DFT (PBEsol) gives a (130) slab of BaCu₄Te₂ (space group Cmmm) a work function Φ of 3.6 eV. r2SCAN meta-GGA predicts that a (110) slab of Lu₂FeCo₃ (space group P4₃32) has a work function Φ of 3.8 eV. r2SCAN meta-GGA predicts that a (211) slab of PbPt₆O₈ (space group Pm-3) has a work function Φ of 5.2 eV. r2SCAN meta-GGA gives a (010) slab of Cu₁₁Zn₃GeS₁₅ (space group Cm) a work function Φ of 5.8 eV. r²SCAN+rVV10 predicts that a (0001) slab of Ta₂NiS₆ (space group P-3m1) has a work function Φ of 6.0 eV. r2SCAN meta-GGA gives a (100) slab of half-Heusler LuPtSb a work function Φ of 3.8 eV. DFT (PBEsol) gives the (170) surface of Mo3B4 (space group Immm) a work function Φ of 4.6 eV. r2SCAN meta-GGA gives the (10-10) surface of Zr5Al4 (space group P63/mcm) a work function Φ of 4.5 eV. r2SCAN meta-GGA predicts that a (221) slab of NiHg (space group Pm-3m) (no spin) has a work function Φ of 4.6 eV. DFT (PBEsol) gives a (001) slab of TiPt₄Zn₂Al (space group P4/mmm) a work function Φ of 4.2 eV. DFT (PBEsol) predicts that a (10-11) slab of Ta₂OsAl₃ (space group P6₃/mmc) has a work function Φ of 4.4 eV. r2SCAN meta-GGA predicts that a (210) slab of Ba₂MgNbO₆ (space group Fm-3m) has a work function Φ of 5.2 eV. r2SCAN meta-GGA predicts that a (10-11) slab of MoZnGa₃ (space group R-3m) has a work function Φ of 4.3 eV. r2SCAN meta-GGA predicts that the (001) surface of NaLi2Zr3Se4S2 (space group Fddd) has a work function Φ of 3.6 eV. r2SCAN meta-GGA gives a (11-20) slab of ScMnCo₄Al₂ (space group R-3m) a work function Φ of 4.5 eV. r2SCAN meta-GGA predicts that a (001) slab of orthorhombic Ag₃Sn (another cut) has a work function Φ of 4.3 eV.